{"formula": "CdI2-type FeBr2", "case": "2D sheet, 3 layers", "xc": "DFT-r2SCAN", "work function [eV]": 5.23}
{"formula": "C3 N1 Nb2 Ti2", "sg": "I4/mmm", "xc": "PET-OMAD-S (machine-learned potential)", "transverse speed of sound in a polycrystal [km/s]": 4.981, "elastic Debye temperature [K]": 754.6}
{"formula": "B6 N3 P1 Sb2", "sg": "P31m", "xc": "DFT-PBE", "density [g/cm³]": 4.826, "mean distance to the nearest neighbour [Å]": 1.765, "lattice constant a [Å]": 5.385, "lattice constant c [Å]": 5.225, "mean distance from P to its 4 nearest neighbours [Å]": 1.936, "mean distance from Sb to its 4 nearest neighbours [Å]": 2.154}
{"formula": "Sn3Ge2Si", "sg": "P3m1", "xc": "DFT-PBE", "formation energy [eV/atom]": 0.06}
{"formula": "Al5 Cu1 Mo2", "sg": "P4/mmm", "case": "Hg(Al) (next to 6 Al, 2 Cu and 4 Mo), 20% Hg", "xc": "DFT-r2SCAN", "remark": "doubtful", "density of states within about 0.4 eV of the Fermi level [states/eV per atom]": 0.401}
{"formula": "La1 O6 Y3", "sg": "P3m1", "case": "La(Y)^× (site 3 of 3), 30-atom cell", "xc": "B3LYP+D3(BJ)", "theoretical widest gap near the Fermi level [eV]": 6.012, "theoretical gap between filled and empty levels [eV]": 6.012}
{"formula": "Mo1 N1", "sg": "P63/mmc", "case": "V(Mo)^× (site 2 of 2), 32-atom cell", "xc": "DFT-PBE", "density of states within about 0.4 eV of the Fermi level [states/eV per atom]": 0.420}
{"formula": "In", "sg": "R-3m", "case": "V(In)^×, 27-atom cell, from the pure elements", "xc": "DFT-PBE", "remark": "doubtful", "formation energy [eV]": 0.46, "measured": "In (I4/mmm): vacancy formation energy = 0.55 eV (monovacancy, trapping model analysis, positron annihilation)"}
{"formula": "Br3 F1 Na4", "sg": "Pm-3m", "xc": "DFT-PBE", "elastic Debye temperature [K]": 235.1}
{"formula": "Co6Ni2Si3Ge", "sg": "Pm", "xc": "MACE-MPA-0 (machine-learned potential)", "formation energy [eV/atom]": -0.41}
{"formula": "BiSbSeTe2", "sg": "Cm", "case": "(010) surface, 8.5 Å film", "xc": "DFT-PBE", "ionization energy [eV]": 4.72}
{"formula": "InGaAl2N4", "sg": "I-4", "case": "(100) surface, 9.2 Å film", "xc": "DFT-PBE", "mean distance to the nearest neighbour [Å]": 1.885, "distance between the film's outermost nuclei [Å]": 8.383, "shortest distance between two atoms [Å]": 1.494}
{"formula": "Fe3 N1", "sg": "P6322", "case": "C(i)^×, 24-atom cell", "xc": "optB88-vdW", "density of states within about 0.4 eV of the Fermi level [states/eV per atom]": 0.920, "spin polarisation near the Fermi level [%]": -41.49, "net spin moment of the cell [μB]": 31.54, "largest spin moment on one atom [μB]": 2.010}
{"formula": "ordered Hf0.5Zr0.5O2", "sg": "Pmmn", "xc": "DFT-PBE", "lattice constant a [Å]": 3.608, "lattice constant b [Å]": 3.608, "lattice constant c [Å]": 10.49, "density [g/cm³]": 8.113, "mean distance to the nearest neighbour [Å]": 2.076, "shortest distance between two atoms [Å]": 2.075}
{"formula": "Fe1 Ni3", "sg": "Pmmn", "xc": "DFT-PBE", "density of states within about 0.2 eV of the Fermi level [states/eV per atom]": 0.901, "spin polarisation near the Fermi level [%]": -63.15, "largest spin moment on one atom [μB]": 2.809, "measured": "Fe1 Ni3 (Cu3Au type, Pm-3m): ordered moment = 2.97 μB (for Fe, ordered, neutron diffraction)"}
{"formula": "epsilon-FeSi-type NiSi", "case": "(001) surface plane, 6.7 Å film", "xc": "DFT (LDA)", "work function [eV]": 4.75, "measured": "NiSi (Pnma): work function = 4.84 eV (approximate value)"}
{"formula": "ordered chalcopyrite ZnSnP2", "case": "(110) surface plane, 7.9 Å film", "xc": "PBEsol+D3", "theoretical band gap [eV]": 0.63, "measured": "bulk ZnSnP2 (chalcopyrite, I-42d): band gap = 1.45 eV"}
{"formula": "PtPdGe2", "sg": "Pmn21", "case": "(010) surface, 11.6 Å film", "xc": "DFT-PBE", "surface energy [J/m2]": 1.26}
{"formula": "Co1 Ni1 Si4", "sg": "P4/nmm", "case": "(100) surface plane, 5.6 Å film", "xc": "DFT-PBEsol", "mean distance to the nearest neighbour [Å]": 2.286, "distance between the film's outermost nuclei [Å]": 3.844, "shortest distance between two atoms [Å]": 2.259}
{"formula": "O3 Sr1 Ti1", "sg": "Pm", "case": "Y(Sr), 1 in 6", "xc": "DFT-PBE", "theoretical widest gap near the Fermi level [eV]": 2.158, "theoretical gap between filled and empty levels [eV]": 0.000, "measured": "undoped O3 Sr1 Ti1 (perovskite): band gap = 3.2 eV (approximate value)"}
{"formula": "C1 Hf1 N1 W1", "sg": "P3m1", "case": "(11-20) surface plane, 7.4 Å film", "xc": "DFT-PBEsol", "theoretical band gap [eV]": 0.00}
{"formula": "Al1 Cu3 In2 O6", "sg": "C2/m", "xc": "r2SCAN+D3(BJ)", "theoretical widest gap near the Fermi level [eV]": 1.032, "theoretical gap between filled and empty levels [eV]": 1.032}
{"formula": "ordered CoGe0.5Si0.5", "sg": "P21", "case": "(001) surface plane, 8.9 Å film", "xc": "MACE-MPA-0 (machine-learned potential)", "surface energy [J/m2]": 1.73}
{"formula": "C2 Ge1 Si8 Sn1", "sg": "Cm", "xc": "DFT-PBE", "formation energy [eV/atom]": 0.33}